First-principles data

At the transition-state theory on optB88-vdW//r2SCAN+rVV10 (no better than guessing on published processes) level, the initial uptake of tetrakis(dimethylamido)hafnium after the inhibitor 3-hexyne (100 Pa; a layer with a one-molecule gap in each cell wherever it stays) on pair of bare W(110) and, as its reference, amorphous HfO₂ with 6.7 OH/nm² (precursor pressure at the surface 10 Pa) (remark: r2SCAN+rVV10 missed its lab check on sticking probabilities; first steps on ideal surfaces, not a film's selectivity; one patch of a glass that a learned potential made; this approach missed its lab check on selectivity; uptake on W(110) is rough) shows a log10 of the uptake rate on W(110) over that on HfO2 (150 °C) of -7.8, a log10 of the uptake rate on W(110) over that on HfO2 (250 °C) of -8.4 and a log10 of the uptake rate on W(110) over that on HfO2 (350 °C) of -8.7.